HSE predicts that BaZrP₂ (space group R3̄m) has a c33 of 157.0 GPa, a c44 of 61.42 GPa, a νH of 0.238, a polycrystalline P-wave velocity of 5.361 km s⁻¹, a transverse sound velocity vt of the polycrystalline aggregate of 3.142 km s⁻¹ and a Debye characteristic temperature from elastic data of 356.1 K. GGA-PBEsol gives Sc4Ir2Cu (space group R-3m) a c33 of 176.2 GPa, a c44 of 51.10 GPa, a νH of 0.342, a polycrystalline P-wave velocity of 4.707 km s⁻¹, a transverse sound velocity vt of the polycrystalline aggregate of 2.306 km s⁻¹ and a Debye characteristic temperature from elastic data of 293.1 K. GGA-PBEsol predicts that CsInTe (space group P3m1) has a c33 of 22.98 GPa, a c44 of 12.37 GPa, a highest zone-center phonon frequency of the computed cell of 126.6 cm⁻¹, a νH of 0.316, a polycrystalline P-wave velocity of 2.263 km s⁻¹ and a transverse sound velocity vt of the polycrystalline aggregate of 1.173 km s⁻¹. GGA-PBEsol gives V₄InGaC₂ (space group P6̄m2) a c33 of 307.7 GPa, a c44 of 132.9 GPa, a νH of 0.219, a polycrystalline P-wave velocity of 7.041 km s⁻¹, a transverse sound velocity vt of the polycrystalline aggregate of 4.223 km s⁻¹ and a Debye characteristic temperature from elastic data of 602.8 K. r²SCAN gives θ-TaN (space group P-6m2) a c33 of 860.2 GPa, a c44 of 248.3 GPa, a highest zone-center phonon frequency of the computed cell of 595.3 cm⁻¹, a νH of 0.213, a polycrystalline P-wave velocity of 6.851 km s⁻¹ and a transverse sound velocity vt of the polycrystalline aggregate of 4.139 km s⁻¹. GGA-PBEsol gives ThOsH₆ (space group R3̄m) a c33 of 153.5 GPa, a c44 of 54.94 GPa, a νH of 0.255, a polycrystalline P-wave velocity of 4.306 km s⁻¹, a transverse sound velocity vt of the polycrystalline aggregate of 2.469 km s⁻¹ and a Debye characteristic temperature from elastic data of 403.0 K. GGA-PBEsol predicts that V₄B₂SnGe (space group P6̄m2) has a c33 of 264.2 GPa, a c44 of 147.1 GPa, a νH of 0.268, a polycrystalline P-wave velocity of 6.613 km s⁻¹, a transverse sound velocity vt of the polycrystalline aggregate of 3.722 km s⁻¹ and a Debye characteristic temperature from elastic data of 526.9 K. GGA-PBEsol predicts that Zr₃IrCoNiAl₃ (space group P6̄) has a c33 of 195.8 GPa, a c44 of 101.3 GPa, a νH of 0.308, a polycrystalline P-wave velocity of 5.761 km s⁻¹, a transverse sound velocity vt of the polycrystalline aggregate of 3.036 km s⁻¹ and a Debye characteristic temperature from elastic data of 401.5 K. GGA-PBEsol gives Lu₆NbO₁₂ (space group R3̄) a c33 of 295.4 GPa, a c44 of 67.42 GPa, a νH of 0.316, a polycrystalline P-wave velocity of 5.344 km s⁻¹, a transverse sound velocity vt of the polycrystalline aggregate of 2.771 km s⁻¹ and a Debye characteristic temperature from elastic data of 397.2 K. GGA-PBEsol predicts that Al8N5P3 (space group P3m1) has a c33 of 232.1 GPa, a c44 of 40.83 GPa, a νH of 0.310, an estimated Vickers hardness (empirical correlation) of 8.374 GPa, a polycrystalline P-wave velocity of 8.352 km s⁻¹ and a transverse sound velocity vt of the polycrystalline aggregate of 4.383 km s⁻¹. GGA-PBEsol predicts that SrAg2Se2 (space group I4/mmm) has a c33 of 106.6 GPa, a c44 of 10.19 GPa, a νH of 0.355, a polycrystalline P-wave velocity of 3.585 km s⁻¹, a transverse sound velocity vt of the polycrystalline aggregate of 1.698 km s⁻¹ and a Debye characteristic temperature from elastic data of 201.3 K. GGA-PBEsol predicts that LaZrNi₄Ga₂ (space group P6̄m2) has a c33 of 149.7 GPa, a c44 of 30.15 GPa, a νH of 0.353, a polycrystalline P-wave velocity of 4.619 km s⁻¹, a transverse sound velocity vt of the polycrystalline aggregate of 2.200 km s⁻¹ and a Debye characteristic temperature from elastic data of 293.9 K. GGA-PBEsol gives Li₂AlO₂F (space group P3̄m1) a c33 of 216.7 GPa, a c44 of 60.02 GPa, a νH of 0.208, a polycrystalline P-wave velocity of 8.776 km s⁻¹, a transverse sound velocity vt of the polycrystalline aggregate of 5.330 km s⁻¹ and a Debye characteristic temperature from elastic data of 876.1 K. GGA-PBEsol gives PtAu₂Cu₉ (space group P3̄m1) a c33 of 308.8 GPa, a c44 of 60.00 GPa, a νH of 0.333, a polycrystalline P-wave velocity of 4.622 km s⁻¹, a transverse sound velocity vt of the polycrystalline aggregate of 2.313 km s⁻¹ and a Debye characteristic temperature from elastic data of 331.7 K. GGA-PBEsol predicts that Na3LuF6 (space group R3) has a c33 of 55.25 GPa, a c44 of 20.25 GPa, a νH of 0.298, a polycrystalline P-wave velocity of 4.014 km s⁻¹, a transverse sound velocity vt of the polycrystalline aggregate of 2.151 km s⁻¹ and a Debye characteristic temperature from elastic data of 294.1 K. GGA-PBEsol predicts that Zr3RhPd2Al3 (space group P-62m) has a c33 of 162.2 GPa, a c44 of 76.34 GPa, a νH of 0.352, a polycrystalline P-wave velocity of 5.495 km s⁻¹, a transverse sound velocity vt of the polycrystalline aggregate of 2.625 km s⁻¹ and a Debye characteristic temperature from elastic data of 340.5 K. HSE predicts that BaAuSi₂Ge (space group I4mm) has a c33 of 121.1 GPa, a c44 of 58.47 GPa, a νH of 0.214, a polycrystalline P-wave velocity of 4.427 km s⁻¹, a transverse sound velocity vt of the polycrystalline aggregate of 2.669 km s⁻¹ and a Debye characteristic temperature from elastic data of 317.1 K. GGA-PBEsol gives Sc2MoZn5 (space group I4mm) a c33 of 140.8 GPa, a c44 of 66.00 GPa and a νH of 0.378. GGA-PBEsol predicts that HgAg2SiS4 (space group I-42m) has a c33 of 85.03 GPa, a c44 of 22.80 GPa, a νH of 0.379, a polycrystalline P-wave velocity of 4.104 km s⁻¹, a transverse sound velocity vt of the polycrystalline aggregate of 1.811 km s⁻¹ and a Debye characteristic temperature from elastic data of 218.1 K. GGA-PBEsol gives TiRuO₃ (space group R3̄) a c33 of 266.7 GPa, a c44 of 115.0 GPa, a νH of 0.360, a polycrystalline P-wave velocity of 7.375 km s⁻¹, a transverse sound velocity vt of the polycrystalline aggregate of 3.453 km s⁻¹ and a Debye characteristic temperature from elastic data of 533.9 K. BEEF-vdW gives BaCaBiF (space group P4/nmm) a c33 of 35.12 GPa, a c44 of 13.34 GPa, a νH of 0.287, a polycrystalline P-wave velocity of 2.941 km s⁻¹, a transverse sound velocity vt of the polycrystalline aggregate of 1.609 km s⁻¹ and a Debye characteristic temperature from elastic data of 168.1 K. GGA-PBEsol predicts that TaNbSiC₃ (space group P3m1) has a c33 of 382.3 GPa, a c44 of 28.87 GPa, a νH of 0.357, a polycrystalline P-wave velocity of 6.356 km s⁻¹, a transverse sound velocity vt of the polycrystalline aggregate of 2.999 km s⁻¹ and a Debye characteristic temperature from elastic data of 430.8 K. GGA-PBEsol predicts that RbGaF4 (space group P4/mmm) has a c33 of 88.08 GPa, a c44 of 2.40 GPa and a νH of 0.362. GGA-PBEsol gives Ta2ZrN3 (space group P63/mmc) a c33 of 716.3 GPa, a c44 of 232.3 GPa, a νH of 0.211, a polycrystalline P-wave velocity of 6.992 km s⁻¹, a transverse sound velocity vt of the polycrystalline aggregate of 4.230 km s⁻¹ and a Debye characteristic temperature from elastic data of 624.3 K. GGA-PBEsol gives Sr₂Pd (space group I4/mcm) a c33 of 42.15 GPa, a c44 of 10.06 GPa, a directionally averaged bare plasma frequency of 2.666 eV, an intraband plasma energy for polarisation parallel to the basal plane of 2.593 eV, a ħω_p,c of 2.805 eV and a ⟨ρλ⟩ (orientational average) of 29.25 10⁻¹⁶ Ω m². GGA-PBEsol gives Sb₂AlP₂As (space group P3̄m1) a c33 of 129.3 GPa, a c44 of 61.29 GPa, a νH of 0.297, a polycrystalline P-wave velocity of 5.059 km s⁻¹, a transverse sound velocity vt of the polycrystalline aggregate of 2.718 km s⁻¹ and a Debye characteristic temperature from elastic data of 330.8 K. GGA-PBEsol predicts that AgGa2Ge (space group P4/mmm) has a c33 of 98.88 GPa, a c44 of 8.99 GPa, a directionally averaged bare plasma frequency of 9.382 eV, an intraband plasma energy for polarisation parallel to the basal plane of 9.178 eV, a ħω_p,c of 9.777 eV and a ⟨ρλ⟩ (orientational average) of 7.626 10⁻¹⁶ Ω m². GGA-PBEsol predicts that Ti₅Pd₃ (space group P4/mmm) has a c33 of 210.2 GPa, a c44 of 88.52 GPa, a νH of 0.331, a polycrystalline P-wave velocity of 5.646 km s⁻¹, a transverse sound velocity vt of the polycrystalline aggregate of 2.838 km s⁻¹ and a Debye characteristic temperature from elastic data of 380.5 K. GGA-PBEsol gives La₂PdCuGe₂ (space group P6̄m2) a c33 of 98.84 GPa, a c44 of 38.83 GPa, a νH of 0.320, a polycrystalline P-wave velocity of 4.260 km s⁻¹, a transverse sound velocity vt of the polycrystalline aggregate of 2.193 km s⁻¹ and a Debye characteristic temperature from elastic data of 261.5 K. GGA-PBEsol predicts that Ca₃CuAg₂ (space group P4/mmm) has a c33 of 55.08 GPa, a c44 of 22.81 GPa, a directionally averaged bare plasma frequency of 6.128 eV, an intraband plasma energy for polarisation parallel to the basal plane of 6.086 eV, a ħω_p,c of 6.212 eV and a ⟨ρλ⟩ (orientational average) of 9.609 10⁻¹⁶ Ω m². r²SCAN gives VS (space group P6̄m2) a c33 of 440.1 GPa, a c44 of 133.0 GPa, a highest zone-center phonon frequency of the computed cell of 408.8 cm⁻¹, a νH of 0.207, a polycrystalline P-wave velocity of 8.167 km s⁻¹ and a transverse sound velocity vt of the polycrystalline aggregate of 4.964 km s⁻¹. GGA-PBEsol gives Y6Pd2LiHg3 (space group I4mm) a c33 of 97.96 GPa, a c44 of 31.12 GPa, a νH of 0.323, a polycrystalline P-wave velocity of 3.721 km s⁻¹, a transverse sound velocity vt of the polycrystalline aggregate of 1.905 km s⁻¹ and a Debye characteristic temperature from elastic data of 222.8 K.